DFT results

## gas-phase oxidative addition WCp2 + SiH2Cl2 → W(SiH2Cl)Cp2Cl
transition-state theory with Eckart tunneling on PW6B95-D3(BJ)//ωB97X-D3(BJ) results
remark: the same calculation in ωB97M-V missed its lab check on rates; needs a change of spin, so may be far slower; overstated, as the saddle lies below the reactants; may be far slower at low pressure; strong spin-orbit coupling is left out
log10 k (k in cm³ molecule⁻¹ s⁻¹, 100 °C, triplet path, high-pressure limit): -14.1
log10 k (k in cm³ molecule⁻¹ s⁻¹, 200 °C, triplet path, high-pressure limit): -14.3
log10 k (k in cm³ molecule⁻¹ s⁻¹, 300 °C, triplet path, high-pressure limit): -14.4
log10 k (k in cm³ molecule⁻¹ s⁻¹, 400 °C, triplet path, high-pressure limit): -14.4

## gas-phase abstraction Al(CH3CH(CH3)O)(CH3)2 + NH2 → Al(CH3CH(CH3)O)(CH2)(CH3) + NH3
transition-state theory with Eckart tunneling on PBE0-D3(BJ)//ωB97X-D3(BJ) results
remark: overstated, as the saddle lies below the reactants
log₁₀ of the second-order rate constant (cm³ molecule⁻¹ s⁻¹) in the infinite-pressure limit at 100 °C: -9.8
log₁₀ of the second-order rate constant (cm³ molecule⁻¹ s⁻¹) in the infinite-pressure limit at 200 °C: -10.6
log₁₀ of the second-order rate constant (cm³ molecule⁻¹ s⁻¹) in the infinite-pressure limit at 300 °C: -11.1
log₁₀ of the second-order rate constant (cm³ molecule⁻¹ s⁻¹) in the infinite-pressure limit at 400 °C: -11.5

## gas-phase reaction Ti(CH<sub>3</sub>)Cl<sub>3</sub> + HI → TiCl<sub>3</sub>I + CH<sub>4</sub>
transition-state theory with Eckart tunneling on PBE0-D3(BJ)//ωB97X-D3(BJ) results
remark: the same calculation in ωB97M-V missed its lab check on rates
log₁₀ of the second-order rate constant (cm³ molecule⁻¹ s⁻¹) in the infinite-pressure limit at 100 °C: -20.8
log₁₀ of the second-order rate constant (cm³ molecule⁻¹ s⁻¹) in the infinite-pressure limit at 200 °C: -19.3
log₁₀ of the second-order rate constant (cm³ molecule⁻¹ s⁻¹) in the infinite-pressure limit at 300 °C: -18.3
log₁₀ of the second-order rate constant (cm³ molecule⁻¹ s⁻¹) in the infinite-pressure limit at 400 °C: -17.6

## gas-phase reaction of (η5-C5H5)Ni(NO) with CH<sub>3</sub>OH to form Ni(CH<sub>3</sub>O)(NO) and C5H6
transition-state theory with Eckart tunneling on PBE0-D3(BJ)//ωB97X-D3(BJ) results
remark: the same calculation in ωB97M-V missed its lab check on rates; spin-contaminated
log₁₀ of the second-order rate constant (cm³ molecule⁻¹ s⁻¹) in the infinite-pressure limit at 100 °C: -27.0
log₁₀ of the second-order rate constant (cm³ molecule⁻¹ s⁻¹) in the infinite-pressure limit at 200 °C: -24.0
log₁₀ of the second-order rate constant (cm³ molecule⁻¹ s⁻¹) in the infinite-pressure limit at 300 °C: -22.1
log₁₀ of the second-order rate constant (cm³ molecule⁻¹ s⁻¹) in the infinite-pressure limit at 400 °C: -20.7

## formation of RhH<sub>2</sub>(SiCl<sub>3</sub>)(CO)<sub>3</sub> from RhH(CO)<sub>3</sub> and SiHCl<sub>3</sub> by gas-phase oxidative addition
transition-state theory with Eckart tunneling on ωB97M-V//ωB97X-D3(BJ) results
remark: this method missed its lab check on rates; overstated, as the saddle lies below the reactants; may be far slower at low pressure
log₁₀ of the second-order rate constant (cm³ molecule⁻¹ s⁻¹) in the infinite-pressure limit at 100 °C: -14.1
log₁₀ of the second-order rate constant (cm³ molecule⁻¹ s⁻¹) in the infinite-pressure limit at 200 °C: -14.4
log₁₀ of the second-order rate constant (cm³ molecule⁻¹ s⁻¹) in the infinite-pressure limit at 300 °C: -14.6
log₁₀ of the second-order rate constant (cm³ molecule⁻¹ s⁻¹) in the infinite-pressure limit at 400 °C: -14.8

## the gas-phase ligand exchange TiH(CH3)Cl2 + SiH4 → TiH2(CH3)Cl + SiH3Cl
transition-state theory with Eckart tunneling on ωB97M-V//ωB97X-D3(BJ) results
remark: not checked against measurements
log₁₀ of the second-order rate constant (cm³ molecule⁻¹ s⁻¹) in the infinite-pressure limit at 100 °C: -28.0
log₁₀ of the second-order rate constant (cm³ molecule⁻¹ s⁻¹) in the infinite-pressure limit at 200 °C: -24.9
log₁₀ of the second-order rate constant (cm³ molecule⁻¹ s⁻¹) in the infinite-pressure limit at 300 °C: -22.9
log₁₀ of the second-order rate constant (cm³ molecule⁻¹ s⁻¹) in the infinite-pressure limit at 400 °C: -21.5

## the gas-phase protolysis Ni(CH2CHCH2)2 + CH3C(O)OH → Ni(CH2CHCH2)(CH3C(O)O) + CH3CHCH2
transition-state theory with Eckart tunneling on PBE0-D3(BJ)//ωB97X-D3(BJ) results
remark: the same calculation in ωB97M-V missed its lab check on rates
log₁₀ of the second-order rate constant (cm³ molecule⁻¹ s⁻¹) in the infinite-pressure limit at 100 °C: -19.4
log₁₀ of the second-order rate constant (cm³ molecule⁻¹ s⁻¹) in the infinite-pressure limit at 200 °C: -18.5
log₁₀ of the second-order rate constant (cm³ molecule⁻¹ s⁻¹) in the infinite-pressure limit at 300 °C: -17.9
log₁₀ of the second-order rate constant (cm³ molecule⁻¹ s⁻¹) in the infinite-pressure limit at 400 °C: -17.4

## gas-phase addition reaction of WO<sub>2</sub>Cl<sub>2</sub> with H<sub>2</sub>S giving WO(OH)(SH)Cl<sub>2</sub>
transition-state theory with Eckart tunneling on ωB97M-V//ωB97X-D3(BJ) results
remark: not checked against measurements; may be far slower at low pressure
log₁₀ of the second-order rate constant (cm³ molecule⁻¹ s⁻¹) in the infinite-pressure limit at 100 °C: -23.4
log₁₀ of the second-order rate constant (cm³ molecule⁻¹ s⁻¹) in the infinite-pressure limit at 200 °C: -21.5
log₁₀ of the second-order rate constant (cm³ molecule⁻¹ s⁻¹) in the infinite-pressure limit at 300 °C: -20.1
log₁₀ of the second-order rate constant (cm³ molecule⁻¹ s⁻¹) in the infinite-pressure limit at 400 °C: -19.1